Simulation summary

BaP4Te2 [Pnma]; r²SCAN and r²SCAN+rVV10; electronic permittivity 9.86; ionic permittivity 4.86; refractive index 3.14; birefringence 0.540; reflectance below the gap 0.267; electronic polarisability 34.1 Å³ per formula unit
Ca2Ag3AsO6 [C2/m]; HSE06; electronic permittivity 4.36; refractive index 2.09; birefringence 0.018; reflectance below the gap 0.124; electronic polarisability 21.9 Å³ per formula unit
Ca2CrTaO6 [P21/c]; r²SCAN+U and HSE06; electronic permittivity 4.39; ionic permittivity 15.6; refractive index 2.09; birefringence 0.012; reflectance below the gap 0.125; electronic polarisability 14.5 Å³ per formula unit
NaPrTe2 (sodium praseodymium telluride) [Fd-3m]; HSE06; electronic permittivity 6.64; refractive index 2.58; birefringence 0.000; reflectance below the gap 0.194; electronic polarisability 20.8 Å³ per formula unit